Within MEAM (force field), the (11-20) surface of PdNi$_{2}$ [#164] (6.6 Å thick film) is found to have a surface energy of 1.7 J/m².
A sheet of MgPbO$_{2}$ [#99] (layer number N = 1) was studied in HSE06@PBE (remark: doubtful), where its ionization potential equals 5.0 eV.
Within r2SCAN meta-GGA, the (100) surface of RuCoSi2 [P21] (13.8 Å film) (remark: doubtful: it includes the strain energy of another functional's geometry) is found to have a surface energy of 2.7 J/m².
An As$_\text{Se}$ center in ordered ZnSe$_{0.5}$Te$_{0.5}$ [#160] (sublattice concentration 1/7) was studied in PET-OMat-S (machine-learned potential), where its substitution energy equals 1.3 eV.
PbCdSe$_{2}$ [#166] was studied in DFT (PBEsol), where its bulk modulus equals 63 GPa.
Within r2SCAN meta-GGA, an As$_\text{Si}$ center (site 1 of 8) in HfW$_{2}$TiSi$_{4}$ [#6] (sublattice concentration 1/16) is found to have a lattice constant a of 6.096 Å, a lattice constant b of 4.048 Å, a lattice constant c of 9.774 Å, a mean distance from the doped site to its 9 nearest neighbours of 2.657 Å and a change in volume per atom of 0.659 %.
Pb5S4Se [R-3m] was studied in DFT (PBEsol), where its energy of formation equals -0.6 eV per atom.
Within MACE-MPA-0 (machine-learned potential), Th2SiGeO8 [I-4m2] is found to have a bulk modulus of 152 GPa.